Formula & Symmetry & Case & Method & Remark & Result \\
\hline
Se6SnTaZr & Cm, no. 8 & in the unit cell of ZrTaSnS6 & r²SCAN+rVV10 & - & electronic density of states near the Fermi level (within about 0.2 eV) 0.214 states/eV per atom; shear modulus (VRH average) 38.61 GPa; Hill-averaged Young's modulus 98.12 GPa; ν (Hill average) 0.271 \\
Co2GaIr2Ti2Zn & P-4m2, no. 115 & - & vdW-DF-C09 & - & atomic volume 13.1 Å^3/atom \\
FeHf2Pb & Cmcm, no. 63 & - & PBEsol & - & atomic volume 19.1 Å^3/atom \\
Al4Co2NiRu & P4/mmm, no. 123 & -2.4% (100) biaxial strain & HSE06 & - & magnetization M 0.20 μB/atom \\
Hg2PbS2Se & Cmc2_1, no. 36 & - & PET-OMat-S (machine-learned potential) & - & atomic volume 30.8 Å^3/atom \\
CaNa2Se2 & P-3m1, no. 164 & in the unit cell of CaAg2Se2 & vdW-DF3-opt1 & - & theoretical bandgap 2.72 eV \\
LiO6Pb2Ru & I4/m, no. 87 & - & MACE-MPA-0 (machine-learned potential) & doubtful: it relaxed to a cell whose proportions differ from the given one's by over 8% & lowest q = 0 optical phonon frequency ν_opt (minus sign if imaginary) -109.3 cm⁻¹ \\
AgAs2CuN4 & I-4, no. 82 & - & MACE-MPA-0 (machine-learned potential) & - & lowest q = 0 optical phonon frequency ν_opt (minus sign if imaginary) 56.23 cm⁻¹ \\
H12MnO9Te & R3, no. 146 & 3 GPa & PBEsol & - & maximum local spin moment 4.410 μB \\
Bi3O9ScV2 & C2/m, no. 12 & - & PBEsol+DMFT & - & largest persistent d-electron local moment in the paramagnet 1.363 μB; maximum equal-time d-shell moment 1.954 μB; quasiparticle mass renormalisation 2.871 \\
GeORb & I4/mmm, no. 139 & - & MACE-MPA-0 (machine-learned potential) & doubtful: it relaxed to a cell whose proportions differ from the given one's by over 8% & lowest q = 0 optical phonon frequency ν_opt (minus sign if imaginary) -57.29 cm⁻¹ \\
Fe3Pd4 & R3, no. 146 & - & PBEsol & - & formation enthalpy 0.00 eV/atom \\
CPb2Sn & Ama2, no. 40 & +1.5% (001) biaxial strain & HSE06 & - & theoretical bandgap 0.00 eV \\
K2NiO4Pb & P2/m, no. 10 & - & CHGNet 0.3.0 (machine-learned potential) & - & shear modulus (VRH average) 34.29 GPa; Hill-averaged Young's modulus 90.05 GPa; ν (Hill average) 0.313; aggregate compressional wave velocity VP 4.671 km/s; aggregate shear-wave velocity VS 2.436 km/s; ΘD (elastic) 331.6 K \\
CO & Pnma, no. 62 & 0.5 GPa & rev-vdW-DF2 & - & median of the optical transition energies 10.06 eV \\
Sr3WO6 & C2/m & - & r2SCAN & - & theoretical Eg (direct) 3.577 eV \\